{"formula": "gaseous GaMe(OMe)", "case": "name: methoxo(methyl)gallium", "xc": "binary-encounter-Bethe (BEB) theory on Hartree-Fock orbitals with an ωB97M-V threshold", "remark": "not checked against measurements", "total electron ionization (EI) cross-section maximum [Å²]": 10.4, "electron kinetic energy at the ionisation cross-section peak (E_peak) [eV]": 78}
{"formula": "gaseous BMe2Et", "case": "name: ethyldimethylborane", "xc": "binary-encounter-Bethe (BEB) theory on Hartree-Fock orbitals with an ωB97M-V threshold", "remark": "not checked against measurements", "total electron ionization (EI) cross-section maximum [Å²]": 13.4, "electron kinetic energy at the ionisation cross-section peak (E_peak) [eV]": 74}
{"formula": "gaseous WCl2(NH2)", "case": "name: amidodichlorotungsten", "xc": "binary-encounter-Bethe (BEB) theory on Hartree-Fock orbitals with an ωB97M-V threshold", "remark": "not checked against measurements; Hartree-Fock's electronic state may differ from DFT's", "total electron ionization (EI) cross-section maximum [Å²]": 13.5, "electron kinetic energy at the ionisation cross-section peak (E_peak) [eV]": 72}
{"formula": "gaseous GeMe(OMe)2", "case": "name: dimethoxo(methyl)germanium", "xc": "binary-encounter-Bethe (BEB) theory on Hartree-Fock orbitals with an ωB97M-V threshold", "remark": "not checked against measurements", "total electron ionization (EI) cross-section maximum [Å²]": 14.4, "electron kinetic energy at the ionisation cross-section peak (E_peak) [eV]": 80}
{"formula": "gaseous Se(NMe2)(OH)", "case": "name: (dimethylamido)(hydroxo)selenium", "xc": "binary-encounter-Bethe (BEB) theory on Hartree-Fock orbitals with an ωB97M-V threshold", "remark": "not checked against measurements", "total electron ionization (EI) cross-section maximum [Å²]": 13.0, "electron kinetic energy at the ionisation cross-section peak (E_peak) [eV]": 76}
{"formula": "gaseous InCl(OtBu)", "case": "name: (tert-butoxo)chloroindium", "xc": "binary-encounter-Bethe (BEB) theory on Hartree-Fock orbitals with an ωB97M-V threshold", "remark": "not checked against measurements", "total electron ionization (EI) cross-section maximum [Å²]": 18.5, "electron kinetic energy at the ionisation cross-section peak (E_peak) [eV]": 78}
{"formula": "gaseous NiCl2(py)", "case": "name: dichloro(pyridine)nickel", "xc": "binary-encounter-Bethe (BEB) theory on Hartree-Fock orbitals with an ωB97M-V threshold", "remark": "not checked against measurements; Hartree-Fock's electronic state may differ from DFT's", "total electron ionization (EI) cross-section maximum [Å²]": 19.9, "electron kinetic energy at the ionisation cross-section peak (E_peak) [eV]": 78}
{"formula": "gaseous GaCl(OMe)", "case": "name: chloro(methoxo)gallium", "xc": "binary-encounter-Bethe (BEB) theory on Hartree-Fock orbitals with an ωB97M-V threshold", "remark": "not checked against measurements", "total electron ionization (EI) cross-section maximum [Å²]": 10.1, "electron kinetic energy at the ionisation cross-section peak (E_peak) [eV]": 78}
{"formula": "gaseous La(NH2)2", "case": "name: diamidolanthanum", "xc": "binary-encounter-Bethe (BEB) theory on Hartree-Fock orbitals with an ωB97M-V threshold", "remark": "not checked against measurements; Hartree-Fock's electronic state may differ from DFT's", "total electron ionization (EI) cross-section maximum [Å²]": 12.1, "electron kinetic energy at the ionisation cross-section peak (E_peak) [eV]": 60}
{"formula": "gaseous Y(iPr-fmd)", "case": "name: (N,N'-diisopropylformamidinato)yttrium", "xc": "binary-encounter-Bethe (BEB) theory on Hartree-Fock orbitals with an ωB97M-V threshold", "remark": "not checked against measurements; Hartree-Fock's electronic state may differ from DFT's", "total electron ionization (EI) cross-section maximum [Å²]": 27.3, "electron kinetic energy at the ionisation cross-section peak (E_peak) [eV]": 68}
{"formula": "gaseous CuCl(SMe2)", "case": "name: chloro(dimethyl sulfide)copper", "xc": "binary-encounter-Bethe (BEB) theory on Hartree-Fock orbitals with an ωB97M-V threshold", "remark": "not checked against measurements; its ionization threshold is unsure; Hartree-Fock's electronic state may differ from DFT's", "total electron ionization (EI) cross-section maximum [Å²]": 14.7, "electron kinetic energy at the ionisation cross-section peak (E_peak) [eV]": 82}
{"formula": "gaseous Pd(CO)2", "case": "name: dicarbonylpalladium", "xc": "binary-encounter-Bethe (BEB) theory on Hartree-Fock orbitals with an ωB97M-V threshold", "remark": "not checked against measurements; Hartree-Fock's electronic state may differ from DFT's", "total electron ionization (EI) cross-section maximum [Å²]": 10.8, "electron kinetic energy at the ionisation cross-section peak (E_peak) [eV]": 92}